At the r²SCAN level, the point defect Si$_\text{Zn}^{0}$ in SrZn$_{4}$Si$_{3}$ [P4/mmm] (32 atoms per supercell) shows an electronic DOS in a window of about ±0.4 eV centered on the Fermi energy of 0.184 states/eV per atom.